Ba2CdH6 (space group Fm-3m), constrained to the Ba2MgH6 lattice | r²SCAN | lowest optical phonon at the zone centre (negative if imaginary): 98.58 cm⁻¹ | mean electronic relative permittivity: 5.112 | long-wavelength refractive index (mean over directions): 2.261 | birefringence (extraordinary less ordinary index): 0.000
Au2In2MgSr (space group P-3m1) | HSE | lowest optical phonon at the zone centre (negative if imaginary): 41.82 cm⁻¹
Ag2ScInBr6 (space group R3) | r²SCAN | lowest optical phonon at the zone centre (negative if imaginary): 35.17 cm⁻¹ | mean electronic relative permittivity: 4.689 | long-wavelength refractive index (mean over directions): 2.165
spinel cadmium indium oxide (space group Fd-3m), +1.2% equibiaxial strain in (111) | HSE | lowest optical phonon at the zone centre (negative if imaginary): 89.33 cm⁻¹
InNY3 (space group Pm-3m), constrained to the Sc3InN lattice | HSE | lowest optical phonon at the zone centre (negative if imaginary): 163.7 cm⁻¹
Ag5In (space group P-62m) | r²SCAN | lowest optical phonon at the zone centre (negative if imaginary): 65.06 cm⁻¹
YScInN3 (space group P3m1) | PET-OMAD-S (machine-learned potential) | lowest optical phonon at the zone centre (negative if imaginary): 106.7 cm⁻¹
Ag3InMg4 (space group P4/mmm) | PET-OMAD-S (machine-learned potential) | lowest optical phonon at the zone centre (negative if imaginary): 49.50 cm⁻¹
calcium hexafluoroplumbate(IV) (CaPbF6) (space group R-3) | SevenNet-l3i5 (machine-learned potential) | lowest optical phonon at the zone centre (negative if imaginary): -76.54 cm⁻¹
BaPb3S4 (space group Cmmm), ε_[010] = -0.8%, uniaxial | GGA-PBEsol | lowest optical phonon at the zone centre (negative if imaginary): -27.58 cm⁻¹
In3Pd2 (space group P-3m1), +2.4% [0001] uniaxial strain, lateral dimensions fixed | GGA-PBEsol | lowest optical phonon at the zone centre (negative if imaginary): 89.23 cm⁻¹
Cs2SnCl2I2 (space group I4/mmm), +0.8% biaxial strain in the (100) plane | GGA-PBEsol | lowest optical phonon at the zone centre (negative if imaginary): 24.83 cm⁻¹